{"formula": "CdIn2SnO6", "sg": "P-6m2", "xc": "DFT (PBEsol)", "remark": "doubtful: it includes the strain energy of another functional's geometry", "formation energy from the elements [eV atom⁻¹]": -1.3}
{"formula": "Y₂Sc₄AlN₇", "sg": "Imm2, no. 44", "case": "uniaxial ε_[100] = +3%, ε_⊥ = 0", "xc": "DFT (PBE)", "strain energy per atom [meV atom⁻¹]": 12.07, "tension-positive uniaxial stress [GPa]": 10.50}